reaction Co(EtCp)2* → Co(cyclo[C(CHCH3)CHCHCHCH])(EtCp)* + H* on Al/Co-terminated CoAl(110) precovered with 1.9 CH3CH(CH2)CH3 per nm², 1.6 nm² cell | harmonic transition-state theory on r2SCAN+rVV10//rev-vdW-DF2 (remark: the same calculation in rev-vdW-DF2 missed its lab check on clean surfaces' barriers; the program warned about an electronic state; any barrier to entering the layer is left out; the slab's lower magnetic state isn't used; may be too fast, as any rise to the separated fragments isn't counted) | common logarithm of the reaction probability per surface collision from the gas phase at 300 °C, layer blocking not included -0.1
gaseous GaMe2(OMe), name: methoxodimethylgallium | binary-encounter-Bethe (BEB) theory on Hartree-Fock orbitals with an ωB97M-V threshold (remark: not checked against measurements) | total electron impact ionisation cross-section at 10 eV 0.0361 Å² | total electron impact ionisation cross-section at 12 eV 0.381 Å² | total electron impact ionisation cross-section at 15 eV 1.32 Å² | total electron impact ionisation cross-section at 20 eV 4.19 Å² | total electron impact ionisation cross-section at 30 eV 8.38 Å² | total electron impact ionisation cross-section at 50 eV 12.1 Å²
Si(100)-2×1:Cl, with a single Cl on every dimer atom, reaction Cl* + Si2H6 → SiH3* + SiH3Cl, 1.18 nm² cell, gas at 10 Pa | transition-state theory on r2SCAN+rVV10 (remark: this method missed its lab check on sticking probabilities; a higher saddle may lie on the way; a lower, reacted state exists; the saddle covers only part of the step; with estimated vibrations) | log10(r_net / s⁻¹) per site at 150 °C, competing reactions neglected -25.7 | log10(r_net / s⁻¹) per site at 250 °C, competing reactions neglected -20.7 | log10(r_net / s⁻¹) per site at 350 °C, competing reactions neglected -17.3 | log10(r_net / s⁻¹) per site at 450 °C, competing reactions neglected -14.8
clean (100) face of TiN versus amorphous Si3N4 carrying 4.3 NH2 and 4.3 NH groups per square nanometer, initial uptake of RuO4 after the inhibitor CF3COOH (100 Pa; a full layer wherever it stays), precursor at 10 Pa | transition-state theory on r2SCAN+rVV10 (no better than guessing on published processes) (remark: this method missed its lab check on sticking probabilities; first steps on ideal surfaces, not a film's selectivity; one patch of a glass that a learned potential made; the limits are for a further step that takes 1 s or no time; the slab has a lower form; this approach missed its lab check on selectivity; uptake on Si3N4 is rough; uptake on TiN(100) is rough) | lower bound on log10 of the TiN(100):Si3N4 uptake-rate ratio at 350 °C 12.5 | upper bound on log10(r_TiN(100)/r_Si3N4) at 350 °C 14.1
CN overlayer on Ir(111), 1.03 nm² cell | rev-vdW-DF2 | adlayer formation energy per adsorbate at 9.7 nm⁻², from CH4(g), NH3(g) and H2(g) 2.87 eV | adlayer formation energy per adsorbate at 10.7 nm⁻², from CH4(g), NH3(g) and H2(g) 2.94 eV | adlayer formation energy per adsorbate at 11.6 nm⁻², from CH4(g), NH3(g) and H2(g) 3.03 eV | adlayer formation energy per adsorbate at 15.5 nm⁻², from CH4(g), NH3(g) and H2(g) 3.43 eV
freestanding Hf0.5Zr0.5O2 membrane with (110) faces and 2 cation layers, derived from the centrosymmetric Pbcn polymorph, indexed on a 5.0 × 5.7 × 5.2 Å cell, Hf and Zr in alternate planes, bare | r2SCAN+rVV10 (remark: not checked against measurements; the film left that phase as it relaxed, and what it became depends on the search) | average net cation charge from Bader analysis in cation layer 1 from the surface, mean of both surfaces 2.62 e
gas-phase ion-pair formation e⁻ + ZnMe2(NMe3) → ZnMe(NMe3)⁺ + CH3⁻ + e⁻ | r2SCAN-D4//ωB97X-D3(BJ) (remark: not checked against measurements) | thermochemical threshold at 0 K 7.83 eV
amorphous indium gallium zinc oxide with an atomic ratio of In:Ga:Zn = 1:1:4, O vacancy (charge +1; the missing O was bonded to 4 Zn; nearest metals Zn at 1.8 Å, Zn at 1.9 Å, Zn at 2.0 Å, Zn at 3.0 Å and Zn at 3.3 Å) | HSE06 on r2SCAN geometries (remark: not checked against measurements; a learned potential made the glass; it may ionize in a larger cell; this form is never the stable one in HSE06) | In, Ga and H hyperfine-induced ESR width (SD of the full spectrum about its centre) 30.0 mT | root-mean-square width of the entire electron spin resonance spectrum arising from indium, gallium and hydrogen hyperfine interactions (neglecting the nucleus that broadens it most) 24.5 mT | unpaired-spin participation ratio relative to the cell size (about 160 atoms) 0.065
CpH adsorbed on Rh(211) | RPBE//rev-vdW-DF2 (remark: the same calculation in rev-vdW-DF2 missed its lab check on binding energies) | harmonic-oscillator adsorption free energy at 10 Pa, 200 °C -0.16 eV | harmonic-oscillator adsorption free energy at 10 Pa, 300 °C 0.12 eV | harmonic-oscillator adsorption free energy at 10 Pa, 400 °C 0.39 eV
one Rh atom on suspended single-layer 1T-TiS2 with a closest-spaced pair of V_S, one per face | HSE06+rVV10 on r2SCAN+rVV10 geometries (remark: not checked against measurements; the empty opening is metastable; assumes that the spin changes freely) | E_b for penetration through the sheet, from the most stable site 0.90 eV
gas-phase addition reaction of CrO2Cl2 with CH3OH giving CrO(CH3O)(OH)Cl2 | ωB97M-V//ωB97X-D3(BJ) | Eckart-barrier tunneling enhancement factor at the highest saddle point at 100 °C 2.7 | Eckart-barrier tunneling enhancement factor at the highest saddle point at 200 °C 1.8 | Eckart-barrier tunneling enhancement factor at the highest saddle point at 300 °C 1.5 | Eckart-barrier tunneling enhancement factor at the highest saddle point at 400 °C 1.3
a bilayer of MoSSe (Se-Mo-S from the bottom) on WSe2 in AbA AcA stacking, sites lettered from the bottom, anions in capitals, strained to a common lattice | optB86b-vdW (remark: not checked against measurements) | potential step ΔV (upper minus lower vacuum) -757.3 mV